formula; symmetry; case; functional; remark; result
diamond cubic Si; Fd-3m; interstitial N, charge -1, C2 symmetry, local vibrational mode: the 2nd highest of 2; PBEsol at r2SCAN's lattice; -; harmonic mode frequency ω (64-site supercell, Brillouin zone sampled at one point) 663 cm⁻¹
α-cristobalite SiO2(101) with 4.9 single silanols per nm²; -; "band of the bend of OH bonded to Si (the higher in wavenumber of 2 such; one mode per cell) at the reacting site after the step Hf-O-H* + SiCl4 → Hf-O-SiCl3* + HCl (earlier: HfCl4 binds at O-H and loses Cl as HCl, then H2O replaces the grafted group's Cl with OH, releasing HCl (three times)), 1.6 nm² cell"; rev-vdW-DF2; "such values missed their lab check in r2SCAN+rVV10; the product may have lower forms"; ω_harm 1014 cm⁻¹